Simulation summary

| crystal | space group | method | remark | aggregate shear-wave velocity V_S [km s⁻¹] | θ_D^el [K] |
|---|---|---|---|---|---|
| MgBe2ZnSe3S | Cm | PET-OMat-S (machine-learned potential) | - | 2.890 | 351.8 |
| Li2ScTlS2Se2 | P1, no. 1 | PET-OMat-S (machine-learned potential) | - | 1.604 | 182.2 |
| InAl2NP2 | I-4m2, no. 119 | PBEsol | - | 3.384 | 432.6 |
| InAl4Sb3As2 | I-4m2, no. 119 | HSE06 | - | 2.778 | 303.6 |
| GaSeS | Pmna | PBEsol | doubtful: it relaxed to a cell whose proportions differ from the given one's by over 8% | 1.941 | 226.2 |
| In2AlGaTeSe3 | Cm | PET-MAD-S 1.6 (machine-learned potential) | - | 1.617 | 174.0 |
| GaAlS2Se | Cm, no. 8 | HSE06 | - | 2.536 | 291.9 |
| BeHgS2 | Pmc21 | PBEsol | - | 2.316 | 289.4 |
| Ir5Co3 | P4/mmm | PBEsol | - | 3.275 | 464.0 |
| K4SiGeAs4 | I222, no. 23 | MACE-MPA-0+D3(BJ) (machine-learned potential) | - | 1.545 | 168.6 |
| Ta2TiMo9 | Immm, no. 71 | PET-OMat-S (machine-learned potential) | - | 2.784 | 368.3 |
| Sr2Ni2In5Sn | C2 | PBEsol | - | 1.824 | 211.8 |